{"formula": "diamond cubic elemental silicon", "sg": "Fd-3m", "case": "Ga at a substitutional site next to interstitial Fe, charge 0, spin 3/2, about C3v symmetry, nucleus: Ga with 4 Si at 2.33 to 2.44 Å and 1 Fe at 2.49 Å, part of the defect, 2.49 Å from the atom with the most spin", "xc": "DD-PBE0 on HSE06 geometries", "spin-up minus spin-down electron count in the atom's Voronoi cell [electrons]": 0.046}
{"formula": "the bcc Mo(001) / Ni-terminated CsCl-type NiAl(001) junction", "case": "listed from the bottom up, matched at 4:5 surface cells, strained by up to 0.8%, each crystal's close-packed rows turned from the last one's by 27°", "xc": "DFT-r2SCAN", "remark": "an idealized interface", "vertical spacing between the top Mo plane and the bottom NiAl plane [Å]": 1.54, "minimum Mo–Al distance across the lower Mo/upper NiAl interface [Å]": 2.92, "minimum Mo–Ni distance across the lower Mo/upper NiAl interface [Å]": 2.29}
{"formula": "fluorinated α-Al2O3(1-102), with 8.2 terminal F and 8.2 bridging F per nm²", "case": "etch step *AlF3 + HF(g) → *AlF3-F + H (on 1 O) (HF splitting its H-F bond), cell area 1.22 nm²", "xc": "HSE06-D3(BJ)//r²SCAN+rVV10", "remark": "not checked against measurements; a surface atom is also pulled from its site; other bonds change too; the product isn't quite the equation's; the surface is metastable, as it has a lower form", "ΔE_rxn from isolated reactants to product [eV]": -1.27}
{"formula": "amorphous In-Ga-Zn oxide (In:Ga:Zn = 1:3:2)", "case": "O atom (bonded to 1 In and 2 Ga; 2.98 Å from the defect) at an O vacancy holding one H (charge -1; as H on metal; the missing O was bonded to 1 Ga and 3 Zn; nearest metals Ga at 1.6 Å, Zn at 1.6 Å, Ga at 2.0 Å, Ga at 3.2 Å and Ga at 3.3 Å)", "xc": "DFT-r2SCAN", "remark": "such values missed their lab check; a learned potential made the glass; it may ionize in a larger cell; metals trap two of the electrons, and in HSE06 such forms are almost never as stable as charge +1", "electric quadrupole coupling constant C_Q of the O-17 nucleus [MHz]": 5.04, "electric field gradient asymmetry parameter": 0.73}
{"formula": "cluster of 4 Mn atoms on a MoS2 monolayer", "case": "without surface reaction", "xc": "DFT-PBEsol", "remark": "the same calculation in r2SCAN+rVV10 missed its lab check; rests on an intact structure that is metastable against reacting with the surface; its magnetic state differs between methods", "energy of the heaped or upright form less the flat-lying form [eV]": -0.33}
{"formula": "IrO(CH2CHCH2)(a) → IrO(a) + CH2CHCH2(a) on the iridium (111) surface", "xc": "r²SCAN+rVV10//rev-vdW-DF2", "remark": "this method puts whole depositions too far uphill", "energy of reaction with all species adsorbed separately [eV]": -0.73}
{"formula": "SiCl3CH3* → SiCl2CH3* + Cl* step on the Ni-terminated δ-Ni2Si(100) slab (axes b < a < c)", "xc": "rev-vdW-DF2", "silicon-chlorine distance in the activated complex (bond being broken) [Å]": 2.18, "imaginary frequency of the transition state (magnitude, rigid slab) [cm-1]": 78, "q_Bader(ads) at the TS [e]": -0.17, "zero-point energy correction to the forward activation energy [eV]": -0.01}
{"formula": "rutile TiO2 with 2 Sc for Ti and 1 O vacancy in 8 formula units", "case": "lowest arrangement found, (101) film clamped to the lattice of SnO2, space group P1, the ideal rutile cell's axes, single domain at 0 K and fixed strain", "xc": "DFT (LDA)", "remark": "the same calculation in r2SCAN+rVV10 missed its lab check; undoped rutile TiO2 comes out much too soft", "⟨ε_s⟩": 51.2, "static out-of-plane permittivity": 38.1, "static k-value in the a direction": 55.6, "static dielectric constant along b": 55.9, "static relative permittivity along the c axis": 42.0}
{"formula": "gas-phase reaction PtMe2(cod) + H2O → PtMe(OH)(cod) + CH4", "case": "cod: 1,5-cyclooctadiene", "xc": "transition-state theory on r²SCAN-D4//PBE0-D3(BJ)", "remark": "not checked against measurements; the barrier from the reactants' complex may be much higher", "log10 k_eff (s⁻¹) per molecule at 100 Pa co-reactant pressure and 200 °C": -10.4, "log10 k_eff (s⁻¹) per molecule at 100 Pa co-reactant pressure and 300 °C": -8.2, "log10 k_eff (s⁻¹) per molecule at 100 Pa co-reactant pressure and 400 °C": -6.6}
{"formula": "molybdenum deposition via MoCl5(g) + 5 SiH(CH3)3(g) → Mo(s) + 5 SiCl(CH3)3(g) + 5/2 H2(g)", "xc": "RPBE//rev-vdW-DF2", "remark": "this method missed its lab check, putting depositions too far uphill", "ZPE-uncorrected reaction energy (electronic energies only) [eV]": -3.98, "reaction free energy at 200 °C with each gas at 1 bar [eV]": -4.64, "reaction free energy at 300 °C with each gas at 1 bar [eV]": -4.77, "reaction free energy at 400 °C with each gas at 1 bar [eV]": -4.89}
{"formula": "the gas-phase reaction NbF5(NMe3) → NbF5 + NMe3", "xc": "a collision-limit estimate on PBE0-D3(BJ)", "remark": "not checked against measurements", "log10 of the upper limit to the high-pressure-limit rate constant (s⁻¹) at 200 °C": 5.6, "log10 of the upper limit to the high-pressure-limit rate constant (s⁻¹) at 300 °C": 7.7, "log10 of the upper limit to the high-pressure-limit rate constant (s⁻¹) at 400 °C": 9.2}
{"formula": "perovskite-type SrTiO3", "case": "(001) film clamped to the lattice of SrMoO3, space group Ima2, pseudocubic axes a ≤ b", "xc": "DFT-PBEsol", "remark": "the same calculation in PBEsol on the r2SCAN+rVV10 structure missed its lab check", "a-axis high-frequency permittivity ε_∞": 5.78, "relative permittivity at optical frequencies for E ∥ b": 5.78, "c-axis electronic dielectric constant": 6.12}
{"formula": "organosilicate glass (SiCOH) with one methyl group to three Si (modelled as Si30C10O55H30)", "case": "reaction Si-CH3 + H2O → Si-OH + CH4 of one molecule with one Si-CH3 bond, at one 1.83 Å bond picked as typical, with the attacked Si bonded to 3 O and 1 C, and the leaving C to 3 H and 1 Si at angles of 110°, 111° and 111° to the bond", "xc": "r²SCAN+rVV10", "remark": "the glass is a bond-switching model", "ZPE correction to the energy of the reactant complex (relative to the isolated molecule and pristine glass) [eV]": 0.07, "ZPE correction to the barrier measured from the separated reactants (free gas and empty glass) [eV]": -0.02, "zero-point contribution to the reaction energy (referenced to the isolated molecule and the empty glass, by-product in the gas phase) [eV]": 0.03}
{"formula": "gaseous SeEt2", "case": "name: diethylselenium", "xc": "B2GP-PLYP-D3(BJ)//ωB97X-D3(BJ)", "vertical IP [eV]": 8.07}
{"formula": "bare Ru(0001) slab", "case": "reaction [C2H5O]* + RuCp2 → C5H5* + [C2H5O]Ru(C5H5) (RuCp2 = bis(cyclopentadienyl)ruthenium) at a full inhibitor layer of ethanol (bound by EtOH → C2H5O* + ½ H2; 5.7 per nm²), less one molecule per cell,, supercell area 1.57 nm², p_gas = 10 Pa", "xc": "transition-state theory on r²SCAN+rVV10", "remark": "not checked against measurements; a lower path may exist; an inhibitor lifts off the surface, over an unknown barrier; from a constrained structure, not a true saddle; with estimated vibrations", "log10 of the prefactor of the reaction from the adsorbed state in s⁻¹ at 250 °C": 11.9, "log10 k_fwd (k_fwd in s⁻¹, adsorbed reactant) at 250 °C": -4.3}
{"formula": "the reaction TaBr2* → TaBr* + Br* on Si-terminated TaSi2(10-12)", "xc": "rev-vdW-DF2", "remark": "this method puts whole depositions too far uphill", "energy of reaction with all species adsorbed separately [eV]": -0.10}
{"formula": "amorphous Si3N4 with 4.3 NH2 and 4.3 NH per nm²", "case": "reaction [C5H7O2]* + Ru(chd)(CO)3 → [C5H7O2]Ru(chd)(CO)2* + CO (Ru(chd)(CO)3 = tricarbonyl(1,3-cyclohexadiene)ruthenium) at a full inhibitor layer of acetylacetone (enol) (bound by Hacac + NH2* → C5H7O2* + NH3; 3.4 per nm²), 1.16 nm² cell", "xc": "r²SCAN+rVV10", "remark": "not checked against measurements; its edge-sharing tetrahedra may be unusually reactive; one patch of a glass that a learned potential made; the slab has a lower form", "adsorbed-product state energy with respect to the isolated reactants [eV]": 0.61, "energy of the separated products relative to the separated reactants [eV]": 0.78}
{"formula": "gas-phase abstraction Co(acac)2 + H → Co(CH3C(O)CHC(CH2)O)(acac) + H2", "case": "acac: acetylacetonate", "xc": "PW6B95-D3(BJ)//ωB97X-D3(BJ)", "remark": "the same calculation in ωB97M-V missed its lab check on transition metals' reaction enthalpies", "ΔH of reaction at 298 K [kJ mol⁻¹]": -45.3}
{"formula": "amorphous SiO2 surface carrying 4.1 × 10¹⁴ OH/cm²", "case": "loss peak (mostly the O-H stretch of hydrogen-bonded OH bonded to Si; the higher in wavenumber of 2 such) in the infrared difference spectrum (after less before, reacting groups only, field normal to the surface, 20 cm-1 line width) of the step O-H* + O-SiMe2(NMe2)* → (O)2SiMe2* + HNMe2 (earlier: SiMe2(NMe2)2 binds at O-H and loses NMe2 as HNMe2), 1.5 nm² surface cell", "xc": "r²SCAN+rVV10", "remark": "not checked against measurements; one small patch, and a learned potential made the glass; the product may have lower forms", "loss of infrared intensity per cell, expressed as that of a single line of equal height [km/mol]": 30}
{"formula": "N vacancy near the SiO2/polar-GaN interfaces", "case": "3.9 Å into the GaN from interface 1, the Ga face, (0001), of GaN against SiO2, total charge +2, reaction: H in the N vacancy → the vacancy + H on a nearby anion", "xc": "DFT-HSE06", "remark": "one path at one site in one model; not checked against measurements", "activation energy of the forward reaction [eV]": 2.23, "reverse energy barrier [eV]": 1.33, "reaction energy, ΔE [eV]": 0.89}
{"formula": "tetragonal (P42/nmc) HfO2 with La on 6.25% of the cation sites and F on 3.12% of the anion sites", "case": "stress-free, one quasi-random Hf30La2O62F2 cell", "xc": "HSE06 on r²SCAN+rVV10 geometries", "remark": "the same calculation in r2SCAN+rVV10 missed its lab check", "ΔE relative to the polar Pca2_1 phase [meV per formula unit]": 57.7}
{"formula": "monoclinic hafnium(IV) oxide", "sg": "P21/c", "case": "C on the O site, 3-coordinate O site, mean O–Hf bond length 2.08 Å, spin-only moments 0 μB (charge +4) and 1 μB (charge +3), charge +4 in a higher-lying local minimum", "xc": "DFT-r2SCAN", "remark": "it has rearranged away from the named sites", "ΔQ (+4/+3) [amu^½ Å]": 2.87, "peak atomic displacement for the +4/+3 charge-state pair [Å]": 0.19}
{"formula": "amorphous GaZnO_x (Ga/Zn = 1/5)", "case": "O atom (bonded to 4 Zn; 3.51 Å from the defect) at interstitial H (charge -1; as a hydroxyl; nearest metals Zn at 2.4 Å, Zn at 2.4 Å, Zn at 2.4 Å, Ga at 2.9 Å and Zn at 2.9 Å)", "xc": "DFT-r2SCAN", "remark": "not checked against measurements; a learned potential made the glass; metals trap two of the electrons, and in HSE06 such forms are almost never as stable as charge +1; without the cell's charged background, about 0.2 eV higher per unit of positive charge; with the core hole its sign may differ", "ΔE_B(O 1s, initial state) with respect to the pristine-film O average [eV]": 0.64, "O 1s binding energy shift in the initial-state approximation, relative to the same atom without the defect [eV]": 0.07}
{"formula": "ε-tantalum(III) nitride", "sg": "P-62m", "case": "cell and coordinates from the r²SCAN meta-GGA", "xc": "r²SCAN with spin–orbit coupling", "ballistic-limit conductance per cross-sectional area, current crossing the (0001) plane [×10¹⁵ S/m²]": 0.177, "ballistic-limit conductance per cross-sectional area, current crossing the (10-10) plane [×10¹⁵ S/m²]": 0.196, "ballistic-limit conductance per cross-sectional area, current crossing the (11-20) plane [×10¹⁵ S/m²]": 0.205, "ballistic-limit conductance per cross-sectional area, current crossing the (10-11) plane [×10¹⁵ S/m²]": 0.202}